compound, space group, method, remark, result
Nd2Zn2Ga3, Cmcm, r2SCAN meta-GGA, -, shear modulus 55 GPa; Young's modulus 134 GPa
Pb3ZrTi2O9, Pmm2, "MPB, on r2SCAN with the gap of HSE06", -, shortest wavelength at which a waveguide's dispersion is anomalous 614 nm
ErAgTe2, P-42_1m, HSE06 hybrid DFT, 4f levels left out, theoretical band gap 1.4 eV
Zr6ReBi2, P-62m, DFT (PBEsol), -, formation energy -0.3 eV per atom
MgGa2SiN4, I-42m, "r2SCAN with the gap of HSE06, with independent particles", -, highest principal refractive index at 532 nm 2.18
Ni4GeSi3, P2_1/m, r2SCAN meta-GGA, -, root-mean-square Fermi velocity 7.06 10⁵ m/s; plasma frequency along a 5.59 eV; plasma frequency along b 5.38 eV; plasma frequency along c 4.65 eV
Cr2Ta2O11, R-3m, r2SCAN+U, -, bulk modulus 40 GPa
Cu2HgGeSe2S2, C2, r2SCAN meta-GGA, -, shear modulus 27 GPa; Young's modulus 71 GPa